According to RPBE//rev-vdW-DF2, the reaction Mo((CH3)3CN)2(N(CH3)2)2* → Mo((CH3)3CN)2(N(CH3)2)* + N(CH3)2* on Mo(321) (remark: this method puts whole depositions too far uphill) has a reaction energy with each species adsorbed separately of -2.69 eV.